Calculated properties

Formula	Case	Functional	Remark	Result
baddeleyite-type hafnium dioxide	Te substitutional on O, charge +2, on the O site with 3 Hf at 2.04 to 2.14 Å	r2SCAN meta-GGA	such values missed their lab check	initial-state O 1s core-level binding-energy shift relative to the perfect crystal (single atom 4.3 Å from the defect center, lower value of the 2 inequivalent sites at that distance) 0.68 eV; initial-state O 1s core-level binding energy shift relative to the pristine crystal for an atom 4.3 Å from the defect center (higher value of 2 inequivalent site types at that distance) 0.75 eV
MgO (magnesia)	complex formed by a N substitutional on O and a Ga substitutional on Mg, charge 0	r2SCAN meta-GGA	such values missed their lab check	initial-state O 1s core-level binding-energy shift relative to the perfect crystal, averaged over 4 atoms 2.4 Å from the defect center 0.34 eV; initial-state O 1s core-level binding energy shift relative to the pristine crystal for an atom 3.1 Å from the defect center 0.50 eV